Calculated properties

Compound, System, Theory, Remark, "Optical effective mass for E ∥ c (pure host, rigid bands, equal electron count) [m0]", in-plane (⊥ c) electron optical mass for the rigid-band host at equal carrier concentration [m0]
"Zn2SnO4 (P4122), with 6.25% of O replaced by Cl (3.1 × 10^21 cm^-3)", "periodic array of neutral dopants, site beside 3 Zn and 1 Sn, at the undoped r2SCAN lattice, no spin-orbit coupling", r2SCAN meta-GGA, the same calculation in HSE06 missed its lab check, 0.580, 0.596